Computed values

Calculations on Mg6SSe5 in C2/m with GGA-PBEsol yield an orientationally averaged effective hole mass (harmonic average) of 0.368 m0, a Voigt–Reuss–Hill shear modulus of 45.69 GPa, an isotropic Young's modulus in the Voigt–Reuss–Hill (VRH) scheme of 111.6 GPa, an isotropic Poisson ratio (VRH) of 0.221 and a polycrystalline longitudinal sound velocity of 5.638 km/s.
With HSEsol, we obtain for the (100) surface of ScNiCu in Cmcm (7.9 Å film) a density of states N(E) averaged over approximately E$_F$ ± 0.2 eV of 0.429 states/eV per atom.
Calculations on Ti$_2$CoCu$_2$ in I4/mmm with TM yield a theoretical E$_{gap}$ of 0.00 eV.
With GGA-PBEsol, we obtain for the (001) YAu$_3$ surface in Pmmn (t$_{film}$ = 15.3 Å) a specific surface energy of 1.43 J/m^2.
With HISS, we obtain for yttrium on the molybdenum site in MoP in P3m1 (1/18 substitution) a density of states N(E) averaged over approximately E$_F$ ± 0.4 eV of 0.318 states/eV per atom.
With HSE, we obtain for a neutral Mo vacancy (site 3 of 3) in Ta6Mo5Co in Immm (24-atom cell) a density of states N(E) averaged over approximately E$_F$ ± 0.4 eV of 0.524 states/eV per atom.
With LDA, we obtain for the (111) Sc$_6$Sn$_2$O surface in Fm-3m (t$_{film}$ = 15.3 Å) a theoretical E$_{gap}$ of 0.00 eV.
With HISS, we obtain for the (100) ZrTiAs surface in I4/mmm (t$_{film}$ = 3.7 Å) a theoretical E$_{gap}$ of 0.00 eV.
With GGA-PBEsol, we obtain for the (110) TiRhCoSn surface in F-43m (t$_{film}$ = 6.5 Å) (remark: not the ground state) a vacuum work function of 4.42 eV.
Calculations on nitrogen on the sulfur site (site 3 of 5) in NbW$_3$S$_5$Te$_3$ in P3m1 (1/15 substitution) with r²SCAN+D3(BJ) yield a substitution energy E$_{sub}$ of 1.92 eV.
Calculations on a free-standing 2D crystal of ZrMoSe$_4$ in Cm (2-layer slab) with rVV10 (remark: doubtful) yield a valence band maximum below the vacuum level of 5.87 eV.
Calculations on the (100) CrIr surface in Cmmm (t$_{film}$ = 8.6 Å) with r²SCAN+rVV10 (remark: doubtful: the run may have ended in a false, metastable or unconverged electronic or spin state) yield a specific surface energy of 3.22 J/m^2.
With r²SCAN, we obtain for SrPdIn in P-62m (remark: doubtful) a density of states N(E) averaged over approximately E$_F$ ± 0.2 eV of 0.510 states/eV per atom.
With r²SCAN, we obtain for the (100) NaLiZnO$_2$ surface in C2/m (t$_{film}$ = 15.8 Å) a valence band maximum below the vacuum level of 4.16 eV.
Calculations on a (110)-oriented film of LaNi$_3$Zn$_2$ (~12 Å thick, indexed on the ordered crystal's axes) with GGA-PBEsol yield a vacuum work function of 3.65 eV.
Calculations on copper on the magnesium site (site 2 of 5) in Mg$_{15}$Sb in P-6m2 (1/45 substitution) with r²SCAN yield a substitution energy E$_{sub}$ of 0.24 eV.
With GGA-PBEsol, we obtain for germanium on the titanium site in C11b Ti$_2$Pd (1/18 substitution) a substitution energy E$_{sub}$ of -0.46 eV.
With GGA-PBEsol, we obtain for the (110) Au$_3$InSb$_2$ surface in I4/mmm (t$_{film}$ = 8.4 Å) a vacuum work function of 4.41 eV.
With GGA-PBEsol, we obtain for the (100) Pd$_3$S surface in Cmcm (t$_{film}$ = 14.6 Å) a density of states N(E) averaged over approximately E$_F$ ± 0.2 eV of 0.461 states/eV per atom.
Calculations on K$_2$HgSnSe$_4$ in I-42m with HSE yield a theoretical largest spacing between adjacent energy levels near the Fermi level of 2.427 eV and a theoretical energy of the lowest unoccupied state relative to the highest occupied state of 2.427 eV. As measured, K2HgSnSe4 (tetragonal) has a band gap of 2.01 eV.
Calculations on SrAsO3 in C2/m with mTASK (remark: doubtful) yield an orientationally averaged effective hole mass (harmonic average) of 0.599 m0.
Calculations on silver on the mercury site in YHg$_3$ in P6$_3$/mmc (1/18 substitution) with PET-MAD-S 1.6 (machine-learned potential) yield a substitution energy E$_{sub}$ of 0.16 eV.
With LDA, we obtain for NbCoNiAl in F-43m a density of states N(E) averaged over approximately E$_F$ ± 0.2 eV of 1.166 states/eV per atom, a mean Fermi speed of 1.898 10⁵ m/s and a largest single-site spin moment (m$_{max}$) of 0.000 μB.
With r²SCAN, we obtain for the (010) Sc$_4$CN surface in C2/m (t$_{film}$ = 6.5 Å) a mean nearest-neighbour (NN) spacing of 2.107 Å, a height difference between the highest and lowest nuclei in the film of 4.855 Å and a shortest nearest-neighbor distance of 2.034 Å.
With r²SCAN, we obtain for the (001) YbAuIn$_2$ surface in Cmcm (t$_{film}$ = 15.0 Å) (remark: 4f levels left out) a theoretical E$_{gap}$ of 0.00 eV.
With TM, we obtain for a neutral hydrogen interstitial defect in Ba$_3$SrMg$_4$ in P4/mmm (supercell of 32 atoms) a density of states N(E) averaged over approximately E$_F$ ± 0.4 eV of 0.976 states/eV per atom.
Calculations on bismuth on the manganese site in CsLaMnCl$_6$ in P312 (1/6 substitution) with GGA-PBEsol yield a theoretical largest spacing between adjacent energy levels near the Fermi level of 1.860 eV.
With GGA-PBEsol, we obtain for sodium on the aluminum site (1-fold site) in rhombohedral Al$_4$C$_3$ in R-3m (6.25% Na substitution) (remark: doubtful: the moment doesn't fit the electron count, so bands are partly filled on this k-mesh) a net spin magnetisation per cell of 0.668 μB and a largest single-site spin moment (m$_{max}$) of 0.239 μB.
With GGA-PBEsol, we obtain for PtAu$_3$ in P4/mmm a formation enthalpy of 0.03 eV atom⁻¹.
With HISS+SOC, we obtain for the (100) MgAuZn$_2$ surface in I4/mmm (t$_{film}$ = 8.1 Å) (remark: doubtful: it includes the strain energy of another functional's geometry) a specific surface energy of 1.09 J/m^2.
With LDA+U, we obtain for beryllium on the iron site in rhombohedral BiFeO$_3$ in R3c (1/8 substitution) a net spin magnetisation per cell of 4.001 μB and a largest single-site spin moment (m$_{max}$) of 4.119 μB.
Calculations on a (001)-oriented film of Ag$_8$Cu (~11 Å slab cut parallel to the {311} planes of the cubic parent structure) with GGA-PBEsol yield a vacuum work function of 4.38 eV.